Calculated properties

[r2SCAN] orthorhombic O2Si (Ibam, No. 72): heat of formation = -3.02 eV/atom [expt.: O2Si (alpha, P3121): formation enthalpy = -910.94 kJ/mol (298 K)]
[PBEsol] tetragonal MnOsSi4 (P4/mmm, No. 123): heat of formation = -0.35 eV/atom
[PBEsol] rhombohedral CP2Sr (R-3m, No. 166): heat of formation = -0.01 eV/atom
[r2SCAN] BaPdAlIn (R3m): heat of formation = -0.60 eV/atom
[BLYP] hexagonal GaPdSr (P-6m2, No. 187): heat of formation = -0.77 eV/atom
[MACE-MPA-0 (machine-learned potential)] cubic Ag3Se4Ti (P-43m, No. 215): heat of formation = -0.47 eV/atom
[HSE06] monoclinic Ca2Mg3Pd2 (C2/m, No. 12): heat of formation = -0.59 eV/atom
[rVV10] orthorhombic AuBrS2 (C222_1, No. 20): heat of formation = -0.23 eV/atom